{"formula": "N_O defect in melt-quenched amorphous InGaZnO4 (quench rate: 270 K/ps)", "case": "on the O site with neighbors Zn (2.00 Å), Zn (2.00 Å), In (2.09 Å) and Ga (2.26 Å) in the pristine host", "xc": "DD-PBE0", "remark": "a learned potential made the glass; not checked against measurements, and a related check on crystals missed; a single hole may be bound too weakly; one site in one model; includes a lasting rearrangement of the glass", "donor ionization energy (0/+1) [eV]": 0.84, "charge-state transition level (0/+1) referenced to the VBM [eV]": 2.42}